Y₄C₂Te [#166] by DFT (PBEsol) (remark: without LO-TO splitting) -> highest phonon wavenumber at q = 0 (without LO–TO splitting) 403 cm^-1
fcc aluminum, (001) slab, d_slab = 10.0 Å by DFT (PBEsol) -> DOS near EF (about ±0.2 eV) 0.451 states/eV per atom
Ca4Mg2Pd5AuAs8 [P-42m], far pair by HSE06 hybrid DFT (remark: doubtful: it includes the strain energy of another functional's geometry) -> defect pairing energy (negative when pairing is favourable) 0.035 eV
Sc₈SnBi₃ intermetallic [#107] by GAM (remark: doubtful: it includes the strain energy of another functional's geometry) -> energy relative to the composition-weighted average of Sc₂Sn and Sc₂Bi in their P4/nmm forms -9.485 meV per atom
Rh₇Pt intermetallic [#225] by r²SCAN+rVV10 -> DOS near EF (about ±0.4 eV) 1.335 states/eV per atom
Ir6Zn3AlGa2 [Cmmm] by SevenNet-0 (machine-learned potential) -> arithmetic mean of the Voigt and Reuss shear moduli 36.16 GPa, isotropic Young's modulus in the Voigt–Reuss–Hill (VRH) scheme 103.0 GPa, largest normal-mode wavenumber at the simulation cell's Brillouin-zone center 303.9 cm^-1, energy relative to the composition-weighted average of Ir₂ZnAl and Ir₂ZnGa in their P4/mmm forms 2.899 meV per atom, νH 0.425, isotropic aggregate VP 4.321 km s⁻¹
Y4GeBi2Te [P2/m], neutral Bi vacancy (site 1 of 2), 32-atom cell, from the pure elements by DFT (PBEsol) -> formation enthalpy 2.56 eV
sodium iron bromide (Na₂FeBr₄) [#65] by DFT (PBEsol) -> DOS near EF (about ±0.4 eV) 0.469 states/eV per atom, DOS spin polarization near EF -99.98 %, arithmetic mean of the Voigt and Reuss shear moduli 10.03 GPa, isotropic Young's modulus in the Voigt–Reuss–Hill (VRH) scheme 25.14 GPa, largest local magnetic moment (spin contribution) 3.516 μB, νH 0.253
tantalum cobalt iridium germanide (Ta₄Co₃IrGe₄) [#160] by r2SCAN meta-GGA -> cell volume per atom 16.7 Å3/atom
Y₄PtZn₂Al intermetallic [#166], Cd_Zn defect, 1 in every 8 substituted by GAM -> DOS near EF (about ±0.4 eV) 0.670 states/eV per atom
Nb₃TiC₂P₂ [#156], S_P defect (next to 3 Nb and 3 Ti), 1 in every 8 substituted by r²SCAN+SOC (remark: doubtful: it includes the strain energy of another functional's geometry) -> ΔE_sub -0.58 eV
GaIn₇As₄Sb₄ [#6], Se_As defect (site 4 of 4), 1 in every 8 substituted by DFT (PBEsol) -> calculated energy gap between occupied and unoccupied states 0.000 eV
Mg₃TiRh₄ intermetallic [#166] by mBEEF -> DOS near EF (about ±0.2 eV) 0.395 states/eV per atom
TiNiCu2 [P4/nmm] by HSE06 hybrid DFT -> calculated energy gap 0.00 eV
Cr₃MnGa₂ intermetallic [#99] by rev-vdW-DF2 -> DOS near EF (about ±0.4 eV) 0.806 states/eV per atom
Ag2CdGeSe3Te [Cm] by HSE06 hybrid DFT -> calculated largest energy gap near the Fermi level 0.768 eV, calculated energy gap between occupied and unoccupied states 0.768 eV